SnSSe (space group R3m, #160), with the lattice vectors of WSSe by revTPSS => density of states within about 0.2 eV of the Fermi level 0.565 states/eV per atom, mean Fermi velocity 7.365 10⁵ m/s
Ag2AuSn (space group P3m1, #156), biaxially strained by +1% in the (0001) plane by DFT-LDA (remark: doubtful) => density of states within about 0.2 eV of the Fermi level 0.315 states/eV per atom
Sn6PAs3 (space group R-3m), at 0.5 GPa by r2SCAN meta-GGA (remark: doubtful) => density of states within about 0.2 eV of the Fermi level 0.260 states/eV per atom
PdMnSi (space group P-62m, #189), with the lattice vectors of NbMnSi by r2SCAN+rVV10 => density of states within about 0.2 eV of the Fermi level 0.485 states/eV per atom, spin polarisation near the Fermi level -66.21 %, largest spin moment on one atom 3.109 μB
Zn6SnGe (space group Pmm2), on the lattice of Cu6SnGe by r2SCAN meta-GGA => density of states within about 0.2 eV of the Fermi level 0.280 states/eV per atom
LaNi2As2 (space group P4/nmm), -3.6% biaxial strain in the (001) plane by DFT (PBE) => density of states within about 0.2 eV of the Fermi level 0.500 states/eV per atom, energy relative to the unstrained cell 23.61 meV/atom, mean in-plane stress, positive in tension -6.158 GPa
TiNbRu4Al2 (space group P4/mmm, #123), biaxially strained by -2% in the (001) plane by vdW-DF => density of states within about 0.2 eV of the Fermi level 0.600 states/eV per atom, energy relative to the unstrained cell 13.53 meV/atom, mean in-plane stress, positive in tension -7.607 GPa
Zr3Cu (space group Pm-3m, #221), -0.5% axial strain in the [111] direction by DFT (PBE) => density of states within about 0.2 eV of the Fermi level 1.264 states/eV per atom, mean Fermi velocity 2.839 10⁵ m/s
ZrMoCN (space group R3m, #160) by DFT (PBEsol) => density of states within about 0.2 eV of the Fermi level 0.387 states/eV per atom, mean Fermi velocity 4.838 10⁵ m/s
Pt2Pd3RuSi3 (space group Pm) by vdW-DF => density of states within about 0.2 eV of the Fermi level 0.401 states/eV per atom
PbSi2CGe2 (space group Cm, #8) by RPBE (remark: doubtful) => density of states within about 0.2 eV of the Fermi level 0.330 states/eV per atom
ZrTiN2 (space group P-6m2, #187) by DFT (PBEsol) => density of states within about 0.2 eV of the Fermi level 0.287 states/eV per atom, mean Fermi velocity 4.145 10⁵ m/s
ilmenite CoMnO3, +3% axial strain in the [0001] direction by AM05 => density of states within about 0.2 eV of the Fermi level 0.548 states/eV per atom, largest spin moment on one atom 2.463 μB
NbAg3 (space group Pm-3m, #221) by DFT (PBE) => density of states within about 0.2 eV of the Fermi level 2.193 states/eV per atom, mean Fermi velocity 1.765 10⁵ m/s
monoclinic TaTe2 (space group C2/m, #12), biaxially strained by +1.6% in the (001) plane by DFT-LDA => density of states within about 0.2 eV of the Fermi level 0.398 states/eV per atom
face-centered cubic Cu by DFT-LDA => density of states within about 0.2 eV of the Fermi level 0.286 states/eV per atom, mean Fermi velocity 11.22 10⁵ m/s, shear modulus (Hill average) 63.08 GPa, Young's modulus (Hill average) 170.1 GPa, elastic constant C11 229.6 GPa, elastic constant C12 165.0 GPa [expt.: shear modulus = 47 GPa (298 K), Young's modulus = 120 GPa (fcc), C11 = 168.3 GPa (fcc), C12 = 121 GPa (fcc, single crystal, 298 K)]